Simulation summary

r2SCAN gives tetragonal LaZn2Ga2 (space group I4/mmm, tetragonal) a magnetic moment per atom of 0.0 μ_B/atom. r2SCAN predicts that hexagonal K4LiTa3O10 (space group P63mc, hexagonal) has a ΔH_f of -2.7 eV atom⁻¹. r2SCAN predicts that rhombohedral Li2Nb4O11 (space group R3c, rhombohedral) has a volume per atom of 12 Å^3/atom. r2SCAN+rVV10 gives trigonal Sc2NbC2 (space group P3m1, trigonal) a range of the plasma energy ħω_p over all directions (highest minus lowest) of 2.99 eV. r2SCAN gives orthorhombic Th2Al2C3 (space group Pnnm, orthorhombic) a ΔH_f of -0.5 eV atom⁻¹. r2SCAN predicts that NaAlSn (space group P4/nmm) has an intrinsic (phonon-limited) resistivity along the easy transport direction at 300 K of 54.73 μΩ cm, a ρ_max/ρ_min over crystal directions of 53.92, an electrical resistivity due to phonon scattering at 77 K, calculated with Ziman's formula and the r2SCAN functional of 17.04 μΩ cm, a temperature coefficient of the phonon-limited resistivity at 300 K in r2SCAN of 0.35 % per K, a τ_Drude (300 K, r2SCAN) of 6.5 fs and a r2SCAN plasma frequency of 3.04 eV. r2SCAN, from the optical spectrum gives tetragonal Ba2Cd (space group I4/mmm, tetragonal) (wavelength: 633, thickness: 10) a Drude plasma frequency of 3.39 eV. r2SCAN+rVV10 predicts that BaH2 (space group P63/mmc) has a ρ of 4.62 g/cm³, an energy relative to competing phases of 12 meV atom⁻¹ and a cohesive energy per atom of 2.95 eV atom⁻¹. In experiments on BaH2 (distorted PbCl2 type, Pnma), the density is 4.15 g/cm³. HSE06 gives orthorhombic LiBiO2 (space group Pnma, orthorhombic) a computed energy band gap of 2.0 eV. r2SCAN predicts that cubic Pt3Ga7 (space group Im-3m, cubic) has a ρ of 10.47 g/cm³, an energy relative to competing phases of 9 meV atom⁻¹, a cohesive energy per atom of 4.25 eV atom⁻¹ and a density of states at the Fermi energy of 0.23 per eV per atom. r2SCAN gives Th3CdC (space group Pm-3m) a volume per atom of 26 Å^3/atom. derived from perturbation theory for the dielectric response (r2SCAN) gives monoclinic SbBO3 (space group P21, monoclinic) an in-plane optical anisotropy Δn of 0.269. r2SCAN predicts that cubic Tm4RhHg3 (space group Im-3m, cubic) has a volume per atom of 23 Å^3/atom. LDA predicts that tetragonal W2TcAlSi5 (space group P4/nmm, tetragonal) has an attenuation length at a wavelength of 30.4 nm from time-dependent DFT of 29.0 nm, an attenuation length at a wavelength of 58.4 nm from time-dependent DFT of 14.3 nm, a R(30.4 nm) from TDDFT of 0.20 % and a R(58.4 nm) from TDDFT of 41.2 %. r2SCAN+rVV10 gives monoclinic SnIr2Se2S (space group Pm, monoclinic) a magnetic moment per atom of 0.0 μ_B/atom. r2SCAN gives tetragonal PbTh2O2 (space group I4/mmm, tetragonal) a ρ of 11.06 g/cm³, an energy relative to competing phases of 6 meV atom⁻¹, a cohesive energy per atom of 6.78 eV atom⁻¹ and a density of states at the Fermi energy of 0.12 per eV per atom.